Calculations on FeSeO3F (P21/c, #14) with HSE06 (remark: not the ground state) yield a calculated largest gap near EF of 3.495 eV, a calculated E_LUMO − E_HOMO of 3.495 eV and a maximum spin magnetic moment on a single atom of 4.186 Bohr magnetons.
With BEEF-vdW, we obtain for V substituting for Hf (site 1 of 2) in Hf4ZrS10 (P-3m1) (1 in 12) a calculated largest gap near EF of 0.427 eV and a calculated E_LUMO − E_HOMO of 0.000 eV.
Calculations on a neutral H interstitial in K2MnSe2 (Ibam) (30-atom cell) with PBE0 (remark: not the ground state) yield a calculated largest gap near EF of 2.761 eV, a calculated E_LUMO − E_HOMO of 2.761 eV, a total magnetic moment per cell of 29 Bohr magnetons and a maximum spin magnetic moment on a single atom of 4.462 Bohr magnetons.
With r2SCAN, we obtain for O substituting for F in Li2TiF6 (P-31m) (16.7% O) (remark: doubtful) a calculated largest gap near EF of 2.026 eV.
Calculations on substitutional Cr on the Mo site (Cr_Mo) in layered hexagonal MoMgN2 (dopant: Cr, 12.5%) with DD-RSH-CAM yield a calculated largest gap near EF of 0.634 eV and a calculated E_LUMO − E_HOMO of 0.634 eV.
With HSE06, we obtain for substitutional Se on the I site (Se_I) in Sr2H2BrI (P4mm, #99) (sublattice concentration 1/8) a calculated largest gap near EF of 2.974 eV, a calculated E_LUMO − E_HOMO of 1.589 eV, a total magnetic moment per cell of 1 Bohr magnetons and a maximum spin magnetic moment on a single atom of 0.689 Bohr magnetons.
Calculations on substitutional Ge on the As site (Ge_As) (site 1 of 2) in Be2Si2PAs3 (C2, #5) (dopant: Ge, 4.17%) with PBEsol yield a calculated largest gap near EF of 0.631 eV and a calculated E_LUMO − E_HOMO of 0.000 eV.
With HSE06, we obtain for substitutional Ni on the Ca site (Ni_Ca) in K2NiF4-type Ca2SiO4 (I4/mmm, #139) (dopant: Ni, 25%) a calculated largest gap near EF of 4.012 eV, a calculated E_LUMO − E_HOMO of 4.012 eV, a total magnetic moment per cell of 2 Bohr magnetons and a maximum spin magnetic moment on a single atom of 1.681 Bohr magnetons.